Computed values

At the r²SCAN+U level, Co2Nb2O7 (space group C2/m, #12) shows a magnetic moment of 0.00 μB per atom. At the r2SCAN meta-GGA level, PuRhGa (space group P-62m, #189) shows a magnetic moment of 0.00 μB per atom.